First-principles data

N(CH<sub>3</sub>)<sub>2</sub> on Al-terminated γ-TiAl(110) with 8.8 C nm⁻² preadsorbed (simulation cell of 1.37 nm² in the surface plane) was studied in rev-vdW-DF2 (remark: the surface itself rearranges; the layer rearranges into a lower form than its reference; an adsorbed state may be short-lived; may include a further rebuilding of the surface; the layer is metastable), where its minimum bond length from adsorbed-species nitrogen to surface aluminum equals 1.97 Å, its C–H bond length in the adsorbate equals 1.10 Å and its maximum C–N bond distance in the adsorbate equals 1.49 Å.
Within r²SCAN+rVV10, NH<sub>2</sub> on fluorinated α-Al<sub>2</sub>O<sub>3</sub>(0001) with 5.1 nm⁻² terminal F and 5.1 nm⁻² bridging F (molecularly adsorbed at 0.73 per nm²) is found to have a min. d(N–Al), adsorbate N to surface Al of 1.97 Å and a largest N-H bond length change upon adsorption of -0.006 Å.
Within rev-vdW-DF2, Zr(NMe2)4 adsorbed on bare Al(111) (coverage 0.91 per nm², intact) is found to have a min. d(N–Al), adsorbate N to surface Al of 1.98 Å.